Q: What does r2SCAN+rVV10 give for OS3Si in P31, No. 144?
A: The density is 1.97 g/cm³, the energy above competing phases is 119 meV/atom and the cohesive energy is 4.40 eV/atom.

Task: estimate the DFT (r2SCAN) result for K2BiNbO6 in Fm-3m.
Answer: density 5.84 g/cm³, energy above competing phases 28 meV/atom and cohesive energy 4.73 eV/atom

Q: What does DFT (r2SCAN) give for calcium hexaboride (CaB6) in Pm-3m, No. 221?
A: The density is 2.46 g/cm³, the energy above competing phases is -143 meV/atom, the cohesive energy is 6.06 eV/atom and the states at Fermi level is 0.02 per eV per atom.
Experimentally, it has a density of 2.49 g/cm³ (cubic).

Q: What does DFT (r2SCAN) give for OSb2Sr4 in Pnma, No. 62?
A: The density is 4.44 g/cm³, the energy above competing phases is 72 meV/atom and the cohesive energy is 3.90 eV/atom.